Calculated properties

- gaseous BCl(OEt), name: chloro(ethoxo)boron: PBE0-D3(BJ)//ωB97X-D3(BJ) (remark: not checked against measurements) vertical ionization energy 8.30 eV, adiabatic ionization energy (AIE) 6.50 eV, vertical electron affinity (VEA) 0.26 eV, electron affinity (adiabatic, anion in loosely held pieces) 0.83 eV
- gaseous MoCpCl2, name: dichloro(cyclopentadienyl)molybdenum: r2SCAN-D4//ωB97X-D3(BJ) (remark: not checked against measurements) vertical ionization energy 7.39 eV, adiabatic ionization energy (AIE) 7.11 eV, vertical electron affinity (VEA) 1.40 eV, adiabatic electron affinity (EA_a) 1.62 eV, vertical electron detachment energy of the anion 1.78 eV
- gaseous SiF2(OH)2, name: difluorodihydroxysilane: B2GP-PLYP-D3(BJ)//ωB97X-D3(BJ) (remark: not checked against measurements) vertical ionization energy 13.13 eV, adiabatic ionization energy (AIE) 12.04 eV
- gaseous CrOF2, name: difluorooxochromium: B2GP-PLYP-D3(BJ)//ωB97X-D3(BJ) (remark: not checked against measurements; spin-contaminated) vertical ionization energy 12.14 eV, adiabatic ionization energy (AIE) 10.31 eV, vertical electron affinity (VEA) 2.01 eV, adiabatic electron affinity (EA_a) 2.59 eV
- gaseous GeH2, name: germylene: r2SCAN-D4//ωB97X-D3(BJ) (remark: this method's mean absolute error is over its lab check's limit) vertical ionization energy 9.43 eV
- gaseous IrHF2, name: difluorohydridoiridium: ωB97M-V//ωB97X-D3(BJ) (remark: not checked against measurements) vertical ionization energy 10.49 eV, adiabatic ionization energy (AIE) 10.42 eV, vertical electron affinity (VEA) 2.05 eV, adiabatic electron affinity (EA_a) 2.43 eV, vertical electron detachment energy of the anion 2.70 eV
- gaseous StBu, name: tert-butanethiyl radical: B2GP-PLYP-D3(BJ)//ωB97X-D3(BJ) (remark: not checked against measurements) vertical ionization energy 8.74 eV, adiabatic ionization energy (AIE) including structural rearrangement of the cation 6.35 eV, vertical electron affinity (VEA) 1.89 eV, vertical electron detachment energy of the anion 2.00 eV
- gaseous Mo(allyl)(CO), name: (allyl)(carbonyl)molybdenum: ωB97M-V//ωB97X-D3(BJ) (remark: not checked against measurements; a ground state's spin is unsure) vertical ionization energy 6.69 eV, adiabatic ionization energy (AIE) 6.28 eV, vertical electron affinity (VEA) 0.76 eV, adiabatic electron affinity (EA_a) 0.81 eV, vertical electron detachment energy of the anion 0.81 eV
- gaseous MoOClBr, name: bromochlorooxomolybdenum: CCSD(T)//ωB97X-D3(BJ) (remark: not checked against measurements) vertical ionization energy 9.24 eV, adiabatic ionization energy (AIE) 9.07 eV, vertical electron affinity (VEA) 2.06 eV, adiabatic electron affinity (EA_a) 2.19 eV, vertical electron detachment energy of the anion 2.22 eV
- gaseous SiHCl3, name: trichlorosilane (TCS): B2GP-PLYP-D3(BJ)//ωB97X-D3(BJ) vertical ionization energy 11.74 eV, adiabatic ionization energy (AIE) 11.30 eV, adiabatic electron affinity (EA_a) 0.41 eV
- gaseous AuCl3, name: gold trichloride: r2SCAN-D4//ωB97X-D3(BJ) (remark: not checked against measurements; an electronic state is unsure) vertical ionization energy 10.44 eV
- gaseous ZrF(OH), name: fluoro(hydroxo)zirconium: CCSD(T)//ωB97X-D3(BJ) (remark: not checked against measurements; a ground state's spin is unsure; not a one-electron transition, so may not be a spectrum's first strong band) vertical ionization energy 6.94 eV
- gaseous InMe2(OH2), name: aquadimethylindium: PBE0-D3(BJ)//ωB97X-D3(BJ) (remark: not checked against measurements) vertical ionization energy 6.40 eV, adiabatic ionization energy (AIE) 5.14 eV, vertical electron affinity (VEA) 0.49 eV, electron affinity (adiabatic, anion in loosely held pieces) 1.33 eV, VDE (anion optimizes to a loose complex of fragments) 1.81 eV
- gaseous SiH2(py), name: dihydrido(pyridine)silicon: CCSD(T)//ωB97X-D3(BJ) (remark: not checked against measurements) vertical ionization energy 7.00 eV, adiabatic ionization energy (AIE) 6.44 eV, vertical electron affinity (VEA) 0.36 eV, adiabatic electron affinity (EA_a) 0.77 eV, vertical electron detachment energy of the anion 0.96 eV
- gaseous WF5(OSiMe3), name: pentafluoro(trimethylsiloxo)tungsten: r2SCAN-D4//ωB97X-D3(BJ) (remark: not checked against measurements) vertical ionization energy 10.70 eV, adiabatic ionization energy (AIE) 9.70 eV, vertical electron affinity (VEA) 1.39 eV, adiabatic electron affinity (EA_a) 2.06 eV, vertical electron detachment energy of the anion 2.67 eV
- gaseous Si(OMe)4, name: tetramethoxysilane: ωB97M-V//ωB97X-D3(BJ) (remark: not checked against measurements) vertical ionization energy 10.44 eV, adiabatic ionization energy (AIE) 9.63 eV
- gaseous AsHBr, name: bromohydridoarsenic: r2SCAN-D4//ωB97X-D3(BJ) (remark: not checked against measurements) vertical ionization energy 8.93 eV, adiabatic ionization energy (AIE) 8.87 eV, vertical electron affinity (VEA) 1.36 eV, adiabatic electron affinity (EA_a) 1.50 eV, vertical electron detachment energy of the anion 1.56 eV
- gaseous ZnMeBr, name: bromo(methyl)zinc: B2GP-PLYP-D3(BJ)//ωB97X-D3(BJ) vertical ionization energy 10.42 eV
- gaseous TeH(SiH3), name: hydrido(silyl)tellurium: r2SCAN-D4//ωB97X-D3(BJ) (remark: not checked against measurements) vertical ionization energy 8.65 eV, adiabatic ionization energy (AIE) 8.47 eV, adiabatic electron affinity (EA_a) 0.26 eV, vertical electron detachment energy of the anion 1.44 eV
- gaseous SiMe(OMe), name: methoxo(methyl)silicon: r2SCAN-D4//ωB97X-D3(BJ) (remark: not checked against measurements) vertical ionization energy 8.11 eV, adiabatic ionization energy (AIE) 7.66 eV
- gaseous HOBr, name: hypobromous acid: r2SCAN-D4//ωB97X-D3(BJ) (remark: not checked against measurements) vertical ionization energy 10.46 eV, adiabatic ionization energy (AIE) 10.37 eV, vertical electron affinity (VEA) 0.37 eV, electron affinity (adiabatic, anion in loosely held pieces) 2.01 eV, VDE (anion optimizes to a loose complex of fragments) 4.02 eV
- gaseous Al(CH2Ph)Cl2, name: (benzyl)dichloroaluminium: B2GP-PLYP-D3(BJ)//ωB97X-D3(BJ) vertical ionization energy 8.71 eV, adiabatic ionization energy (AIE) 8.31 eV
- gaseous CF3, name: trifluoromethyl radical: B2GP-PLYP-D3(BJ)//ωB97X-D3(BJ) (remark: not checked against measurements) vertical ionization energy 11.18 eV, vertical electron affinity (VEA) 0.42 eV, vertical electron detachment energy of the anion 2.95 eV
- gaseous Sn(acac)2, name: bis(acetylacetonato)tin: PBE0-D3(BJ)//ωB97X-D3(BJ) (remark: not checked against measurements) vertical ionization energy 8.17 eV, adiabatic ionization energy (AIE) 7.33 eV, adiabatic electron affinity (EA_a) 0.43 eV, vertical electron detachment energy of the anion 1.02 eV
- gaseous OsMe3, name: trimethylosmium: B2GP-PLYP-D3(BJ)//ωB97X-D3(BJ) (remark: not checked against measurements) vertical ionization energy 7.24 eV, adiabatic ionization energy (AIE) 7.12 eV, vertical electron affinity (VEA) 0.82 eV, adiabatic electron affinity (EA_a) 0.88 eV, vertical electron detachment energy of the anion 0.87 eV
- gaseous PHCl2, name: dichlorophosphine: B2GP-PLYP-D3(BJ)//ωB97X-D3(BJ) vertical ionization energy 10.14 eV
- gaseous TaMe5, name: pentamethyltantalum: r2SCAN-D4//ωB97X-D3(BJ) (remark: not checked against measurements) vertical ionization energy 8.46 eV, adiabatic ionization energy (AIE) including structural rearrangement of the cation 7.40 eV, vertical electron affinity (VEA) 0.11 eV, adiabatic electron affinity (EA_a) 0.29 eV, vertical electron detachment energy of the anion 0.66 eV
- gaseous InCpCl2, name: dichloro(cyclopentadienyl)indium: B2GP-PLYP-D3(BJ)//ωB97X-D3(BJ) (remark: not checked against measurements) vertical ionization energy 9.15 eV, adiabatic ionization energy (AIE) including structural rearrangement of the cation 8.47 eV, vertical electron affinity (VEA) 0.57 eV, adiabatic EA (anion rearranges during geometry optimization) 1.96 eV, E(neutral) − E(anion) at the rearranged anion geometry 3.27 eV
- gaseous HfEtCl, name: chloro(ethyl)hafnium: r2SCAN-D4//ωB97X-D3(BJ) (remark: not checked against measurements; the spin-orbit correction may lower a closed shell slightly too much) vertical ionization energy 7.04 eV, adiabatic ionization energy (AIE) including structural rearrangement of the cation 6.37 eV, vertical electron affinity (VEA) 0.73 eV, adiabatic electron affinity (EA_a) 0.79 eV
- gaseous MoF5(OH), name: pentafluoro(hydroxo)molybdenum: CCSD(T)//ωB97X-D3(BJ) (remark: not checked against measurements) vertical ionization energy 13.77 eV, adiabatic ionization energy (AIE) 11.83 eV, adiabatic electron affinity (EA_a) 3.80 eV
- gaseous ZrI, name: zirconium monoiodide: CCSD(T)//ωB97X-D3(BJ) (remark: a ground state's spin is unsure) vertical ionization energy 6.41 eV
- gaseous Ru(allyl)2(cod), name: bis(allyl)(1,5-cyclooctadiene)ruthenium: r2SCAN-D4//ωB97X-D3(BJ) (remark: not checked against measurements) vertical ionization energy 7.39 eV, adiabatic ionization energy (AIE) 6.80 eV